Simulation summary

r2SCAN+rVV10 predicts that Ag2AuSbTe3 (No. 9) has a density of 7.78 g/cc and a cohesive energy of 2.97 eV atom⁻¹.

DFT-r2SCAN predicts that Ca2LaAl3Si3 (No. 189) has a density of 3.13 g/cc, an E_compound − E_competing phases of 10 meV/atom, a cohesive energy of 4.19 eV atom⁻¹ and a DOS at EF of 0.33 per eV per atom.